DFT results

## hexagonal Ca2Co3O8 (P6_3mc)
r2SCAN+U results
electron density of states mass: 5.6 m_e
effective density of conduction states at 300 K: 3.3e+20 per cm³
distance to the next conduction band of its spin: 0.00 eV
distance to the conduction bottom of the other spin: 0.33 eV
hole mass: 4.7 m_e
hole density of states mass: 7.4 m_e

## BaCaGaF7 (P2/c)
DFT (r2SCAN) results
electron density of states mass: 0.57 m_e
effective density of conduction states at 300 K: 1.1e+19 per cm³
distance to the next conduction band: 0.18 eV
hole mass: 37 m_e
hole density of states mass: 15 m_e
effective density of valence states at 300 K: 1.4e+21 per cm³

## cubic Rb6O(AsO4)Cl (F-43m)
r2SCAN+rVV10 results
electron density of states mass: 0.44 m_e
effective density of conduction states at 300 K: 7.4e+18 per cm³
distance to the next conduction band: 1.77 eV
hole mass: 29 m_e
hole density of states mass: 39 m_e
effective density of valence states at 300 K: 6e+21 per cm³

## monoclinic BaMn2Si2O7 (C2/c)
r2SCAN+U results
electron density of states mass: 0.32 m_e
effective density of conduction states at 300 K: 4.6e+18 per cm³
distance to the next conduction band of its spin: 0.73 eV
distance to the conduction bottom of the other spin: 0.04 eV
hole mass: 26 m_e
hole density of states mass: 7.1 m_e

## thermessaite (K2Al(SO4)F3)
DFT (r2SCAN) results
electron density of states mass: 0.54 m_e
effective density of conduction states at 300 K: 1e+19 per cm³
distance to the next conduction band: 1.10 eV
hole density of states mass: 35 m_e
effective density of valence states at 300 K: 5.1e+21 per cm³
distance to the next valence band: 0.00 eV

## TlCaBiO4 (Imma)
DFT (r2SCAN) results
electron density of states mass: 0.90 m_e
effective density of conduction states at 300 K: 2.2e+19 per cm³
distance to the next conduction band: 1.15 eV
hole mass: 3.2 m_e
hole density of states mass: 4.5 m_e
effective density of valence states at 300 K: 2.4e+20 per cm³

## trigonal CsAgTcF6 (P-31c)
DFT (r2SCAN) results
electron density of states mass: 25 m_e
effective density of conduction states at 300 K: 3.2e+21 per cm³
distance to the next conduction band of its spin: 0.00 eV
hole density of states mass: 25 m_e
effective density of valence states at 300 K: 3.2e+21 per cm³
distance to the next valence band of its spin: 0.00 eV

## orthorhombic Mg14ZnNiO16 (Pmmm)
r2SCAN+U results
electron density of states mass: 10 m_e
effective density of conduction states at 300 K: 8.3e+20 per cm³
distance to the next conduction band of its spin: 0.01 eV
hole mass: 1.9 m_e
hole density of states mass: 3.4 m_e
effective density of valence states at 300 K: 1.5e+20 per cm³

## monoclinic Na2MnF5 (P2_1/c)
r2SCAN+U results
electron density of states mass: 17 m_e
effective density of conduction states at 300 K: 1.8e+21 per cm³
distance to the next conduction band of its spin: 0.12 eV
hole mass: 16 m_e
hole density of states mass: 14 m_e
effective density of valence states at 300 K: 1.3e+21 per cm³

## CsCeCdSe3 (Cmcm)
r2SCAN+rVV10 results
electron density of states mass: 23 m_e
effective density of conduction states at 300 K: 2.8e+21 per cm³
distance to the next conduction band of its spin: 0.00 eV
hole density of states mass: 30 m_e
effective density of valence states at 300 K: 4.1e+21 per cm³
distance to the next valence band of its spin: 0.00 eV

## triclinic C14H13NO6 (P-1)
r2SCAN+rVV10 results
electron density of states mass: 15 m_e
effective density of conduction states at 300 K: 1.4e+21 per cm³
distance to the next conduction band: 0.01 eV
hole mass: 41 m_e
hole density of states mass: 17 m_e
effective density of valence states at 300 K: 1.8e+21 per cm³

## triclinic Li2FeW2O8 (P-1)
r2SCAN+U results
electron density of states mass: 6.8 m_e
effective density of conduction states at 300 K: 4.5e+20 per cm³
distance to the next conduction band of its spin: 0.06 eV
hole density of states mass: 24 m_e
effective density of valence states at 300 K: 2.9e+21 per cm³
distance to the next valence band of its spin: 1.10 eV

## monoclinic CmBrCl2 (Pm)
r2SCAN+rVV10 results
electron density of states mass: 28 m_e
effective density of conduction states at 300 K: 3.7e+21 per cm³
distance to the next conduction band of its spin: 0.00 eV
hole mass: 4.5 m_e
hole density of states mass: 5.3 m_e
effective density of valence states at 300 K: 3e+20 per cm³

## trigonal CaMgCoF6 (P-31c)
r2SCAN+U results
electron density of states mass: 30 m_e
effective density of conduction states at 300 K: 4.2e+21 per cm³
distance to the next conduction band of its spin: 0.00 eV
distance to the conduction bottom of the other spin: 1.01 eV
hole density of states mass: 29 m_e
effective density of valence states at 300 K: 3.9e+21 per cm³

## triclinic C9H3F5O2 (P-1)
r2SCAN+rVV10 results
electron density of states mass: 7.3 m_e
effective density of conduction states at 300 K: 4.9e+20 per cm³
distance to the next conduction band: 0.10 eV
hole mass: 3.4 m_e
hole density of states mass: 4.1 m_e
effective density of valence states at 300 K: 2.1e+20 per cm³

## orthorhombic La3AsSe6 (Cmc2_1)
r2SCAN+rVV10 results
electron density of states mass: 2.0 m_e
effective density of conduction states at 300 K: 7.1e+19 per cm³
distance to the next conduction band: 0.17 eV
hole mass: 1.1 m_e
hole density of states mass: 1.8 m_e
effective density of valence states at 300 K: 6.3e+19 per cm³

## triclinic Rb2Ag2ZrSeS3 (P1)
r2SCAN+rVV10 results
electron density of states mass: 0.41 m_e
effective density of conduction states at 300 K: 6.7e+18 per cm³
distance to the next conduction band: 0.58 eV
hole mass: 0.94 m_e
hole density of states mass: 2.4 m_e
effective density of valence states at 300 K: 9.6e+19 per cm³

## Na2PtCl2F4 (C2/m)
DFT (r2SCAN) results
electron density of states mass: 8.1 m_e
effective density of conduction states at 300 K: 5.7e+20 per cm³
distance to the next conduction band: 0.51 eV
hole mass: 2.0 m_e
hole density of states mass: 4.9 m_e
effective density of valence states at 300 K: 2.7e+20 per cm³

## monoclinic C6H6ONBr (P2_1)
r2SCAN+rVV10 results
electron density of states mass: 13 m_e
effective density of conduction states at 300 K: 1.2e+21 per cm³
distance to the next conduction band: 0.00 eV
hole mass: 3.0 m_e
hole density of states mass: 6.5 m_e
effective density of valence states at 300 K: 4.2e+20 per cm³

## NdFeO3 (Pnma)
r2SCAN+U results
electron density of states mass: 4.1 m_e
effective density of conduction states at 300 K: 2.1e+20 per cm³
distance to the next conduction band of its spin: 0.02 eV
hole mass: 1.5 m_e
hole density of states mass: 2.0 m_e
effective density of valence states at 300 K: 7.2e+19 per cm³

## monoclinic Na2PuBr2Cl4 (C2/m)
r2SCAN+rVV10 results
electron density of states mass: 12 m_e
effective density of conduction states at 300 K: 1e+21 per cm³
distance to the next conduction band of its spin: 0.30 eV
distance to the conduction bottom of the other spin: 1.07 eV
hole mass: 2.0 m_e
hole density of states mass: 1.8 m_e

## orthorhombic Ba2AlAsSe5 (Pnma)
r2SCAN+rVV10 results
electron density of states mass: 1.6 m_e
effective density of conduction states at 300 K: 4.9e+19 per cm³
distance to the next conduction band: 0.01 eV
hole mass: 7.1 m_e
hole density of states mass: 9.0 m_e
effective density of valence states at 300 K: 6.8e+20 per cm³

## monoclinic Sr2N2Cl (C2/c)
DFT (r2SCAN) results
electron density of states mass: 2.1 m_e
effective density of conduction states at 300 K: 7.5e+19 per cm³
distance to the next conduction band of its spin: 0.06 eV
hole mass: 3.9 m_e
hole density of states mass: 6.5 m_e
effective density of valence states at 300 K: 4.2e+20 per cm³

## tetragonal LiBSe2 (I-42d)
DFT (r2SCAN) results
electron density of states mass: 0.42 m_e
effective density of conduction states at 300 K: 6.9e+18 per cm³
distance to the next conduction band: 1.83 eV
hole mass: 0.44 m_e
hole density of states mass: 0.43 m_e
effective density of valence states at 300 K: 7.1e+18 per cm³